- Sm<sub>2</sub>Ge<sub>2</sub>O<sub>7</sub> in Pnma, #62: r2SCAN meta-GGA (remark: 4f moments left out) net magnetic moment 0.00 μB per atom
- Nb<sub>7</sub>V<sub>8</sub>O<sub>32</sub>P in P1, #1: r²SCAN+U (remark: the magnetic order is undecided) net magnetic moment 0.08 μB per atom